Q: What does DFT (r2SCAN) give for the Hf1 Mo2 Nb2 Ti3(11-20) surface in No. 160?
A: The work function Φ is 4.43 eV.

Task: estimate the Boltzmann equation in r²SCAN result for delafossite YCuO2 in No. 166 (temperature: 300).
Answer: isotropic average of the lattice thermal conductivity tensor at room temperature (Boltzmann transport, r2SCAN meta-GGA) 20.21 W/m·K, minimum principal component of κph(300 K) from the BTE at the r²SCAN level 18.54 W/m·K, ratio of κL in the most conductive direction to that in the least conductive at room temperature (Boltzmann transport, r²SCAN) 1.27, mean ratio of phonon line width to phonon frequency at room temperature (DFT-BTE, r2SCAN) 1.79 % and ratio of coherence conductivity κc to total lattice thermal conductivity κL at room temperature (BTE with the r2SCAN functional) 0.50 %